Computed values

| crystal | space group | case | method | remark | result |
|---|---|---|---|---|---|
| trigonal RbScGeBr6(11-20) slab | P312 | film thickness 14.0 Å | PBEsol | - | CBM depth below vacuum 3.8 eV |
| monoclinic ordered Cs0.5Rb0.5TlI2 | P2/m | V_Tl× (site 2 of 2), supercell of 32 atoms | r2SCAN | - | mean radial shift ⟨Δr⟩ of the defect's first neighbours (negative if inward) 0.077 angstrom; max. displacement of host atoms 0.146 angstrom |
| tetragonal lithium selenate (Li2SeO4) | P4_122 | - | PBEsol | - | G_VRH 45.87 GPa; VRH Young's modulus 115.9 GPa; C11 150.8 GPa; C12 38.58 GPa; C13 61.09 GPa; C33 113.0 GPa |
| Ti2Zr2MoC5 | R3m | Sc substituting for Zr (site 1 of 2), 1 in 8 | PBEsol | - | density of states N(E) averaged over approximately EF ± 0.4 eV 0.256 states/eV per atom |
| trigonal CsFeGaF6(11-20) slab | P312 | film thickness 5.4 Å | PBEsol | - | γ_surf 0.3 J/m^2 |
| wilkmanite (trinickel tetraselenide) | - | (001) face, film thickness 10.5 Å | r2SCAN | - | work function φ 5.4 eV |
| Hf5ZrAlAs2 | Amm2 | - | r2SCAN | - | density of states N(E) averaged over approximately EF ± 0.4 eV 0.336 states/eV per atom; G_VRH 72.63 GPa; VRH Young's modulus 184.3 GPa; formation energy referenced to the P-62m phases of Zr6AlAs2 and Hf6AlAs2 16.83 meV per atom; Poisson's ratio (Hill) 0.269; longitudinal sound velocity vl (polycrystalline) 4.589 km s⁻¹ |
| orthorhombic TiMnO4 | Cccm | V_O× (next to 1 Mn and 2 Ti), 36-atom cell, μi = μi(pure element) | r2SCAN | - | formation energy E_f 3.5 eV |
| HfSi2 | C2/c | In substituting for Hf, 1 in 10 | optB86b-vdW | doubtful: it includes the strain energy of another functional's geometry | substitutional energy 4.8 eV |
| tetragonal ScFeC2 | P4/nmm | Mo_Fe, 1 of 8 replaced | PBEsol | - | substitutional energy 1.6 eV |
| InGa2As2Sb | Imm2 | - | PET-MAD-S 1.6 (machine-learned potential) | - | bulk modulus 54 GPa |
| SnGe2 | I-4m2 | Sb substituting for Ge (next to 4 Sn), 1 in 20 | rev-vdW-DF2 | - | density of states N(E) averaged over approximately EF ± 0.4 eV 0.158 states/eV per atom |